First-principles data

With PBEsol, we obtain for Li2PbWO6 (P4/m) an atomic volume of 12.0 A^3/atom.
With rSCAN, we obtain for Ta2WGe6 (C222) (-4.5% uniaxial strain along [100], other dimensions held) a N(E) within ~0.2 eV of EF of 0.272 states/eV per atom.
Calculations on 2H-WSe2 (P63/mmc) (+2.4% biaxial strain in the (0001) plane, other dimensions held) with PBE+D3(BJ) yield a softest optical mode frequency at q = 0 (negative if unstable) of 23.00 cm-1.
With r²SCAN, we obtain for MnRuCo2Pt2Ni2 (P4/mmm) (-2.4% biaxial strain in the (001) plane) a N(E) within ~0.4 eV of EF of 0.742 states/eV per atom, a spin polarisation in the vicinity of the Fermi level of -13.65 %, a max. atomic spin moment ms of 3.666 μ_B, an elastic strain energy of 12.43 meV/atom and a mean in-plane stress σ∥ (positive = tensile) of -6.781 GPa.
Calculations on SnSiGe2 (Pm) (+0.75% biaxial strain in the (100) plane) with r²SCAN yield a N(E) within ~0.4 eV of EF of 0.045 states/eV per atom, an elastic strain energy of 1.079 meV/atom and a mean in-plane stress σ∥ (positive = tensile) of 1.047 GPa.
Calculations on ZnTiCO (R3m) (+1% biaxial strain in the (10-10) plane) with PBE yield an elastic strain energy of 0.807 meV/atom and a mean in-plane stress σ∥ (positive = tensile) of 1.061 GPa.
Calculations on Cr2MnSb3 (P-3m1) (-0.5% biaxial strain in the (0001) plane) with SevenNet-l3i5 (machine-learned potential) yield an atomic volume of 20.2 A^3/atom.
With r²SCAN, we obtain for CaZnO2 (R-3m) (R3m order with 50% unlike pairs) an atomic volume of 11.5 A^3/atom.